| Crystal | Space group | System | Functional | Remark | Result | experiment |
|---|---|---|---|---|---|---|
| CoFe$_2$ | R32, no. 155 | - | RPBE | - | electronic DOS in a window of about ±0.4 eV centered on the Fermi energy 1.532 states/eV per atom | - |
| GaInSSe | R3m, no. 160 | - | LDA | - | elastic stiffness c13 14.51 GPa; elastic stiffness c33 36.57 GPa; elastic stiffness c44 12.37 GPa; isotropic Poisson ratio (VRH) 0.250 | - |
| Ga$_2$In$_4$PAs$_5$ | Cm, no. 8 | - | GGA-PBEsol | - | cell volume per atom 25.8 Å^3/atom | - |
| cadmium telluride | - | film with its surfaces parallel to the (110) planes, about 12 Å thick, with Se for the outermost Te | HSE06@PBE | - | theoretical direct band gap 1.574 eV | - |
| GeBi$_2$Te$_4$ | R3m, no. 160 | two-dimensional (2D) nanosheet, 1 layer | rev-vdW-DF2 | doubtful | electron affinity (EA) 4.42 eV | - |
| ilmenite-type LN(0001) surface | - | 4.7 Å film | LDA | - | theoretical E$_{gap}$ 4.04 eV | bulk LiNbO3 (R3c): optical gap = 3.8 eV (optical absorption) |
| bcc iron(111) surface | - | 4.8 Å film | GGA-PBEsol | - | work function Φ 4.07 eV | work function = 4.3 eV (single crystal, (111) face) |
| AlInPSb(11$\bar{2}$0) surface | R3m, no. 160 | 8.5 Å film | r2SCAN+D3(BJ) | - | electron affinity (EA) 3.92 eV | - |
| K2TaSbO6 | P4/mmm | N substituting for O (next to 1 Sb and 1 Ta), 8.33% N | TPSS | doubtful: the cell's symmetry or starting geometry may have kept it from a lower structure | theoretical electronic gap between occupied and empty levels 0.000 eV | - |
| Sn$_2$Si$_3$CGe$_4$ | Imm2, no. 44 | $\mathrm{Bi_{Ge}}$ (site 1 of 4), 25% Bi | AM05 | - | electronic DOS in a window of about ±0.4 eV centered on the Fermi energy 0.182 states/eV per atom | - |
| delta′-niobium mononitride(10$\bar{1}$0) surface | P6$_3$/mmc, no. 194 | 7.7 Å film | GGA-PBEsol | - | electronic DOS in a window of about ±0.2 eV centered on the Fermi energy 0.483 states/eV per atom | - |
| V | Im-3m | (110) surface, 8.4 Å film | GGA-PBEsol | - | γ$_{surf}$ 2.67 J/m2 | V (bcc, Im-3m): mean surface energy = 2.5 J/m² |
| Ru$_3$W(0001) surface | P6$_3$/mmc, no. 194 | 4.3 Å film | PET-OMAD-S (machine-learned potential) | - | γ$_{surf}$ 2.61 J/m2 | - |
| HZO | Pban, no. 50 | $\mathrm{Bi_{Zr}}$, 1 in 4 | GGA-PBE | - | lattice constant a 5.147 Å; cell length b 5.326 Å; length of lattice vector c 5.148 Å; ⟨d⟩ from the doped site to its 4 NNs 2.233 Å; lattice volume change on a per-atom basis 3.264 % | - |
| In2ScGaO6 | R3 | Hg substituting for In (site 2 of 2), 1 in 8 | LDA | - | theoretical largest E$_g$ near the Fermi energy 2.002 eV; theoretical electronic gap between occupied and empty levels 0.000 eV | - |
| 2H-gallium antimonide(11$\bar{2}$0) surface | - | 6.4 Å film | LDA | - | γ$_{surf}$ 0.60 J/m2 | - |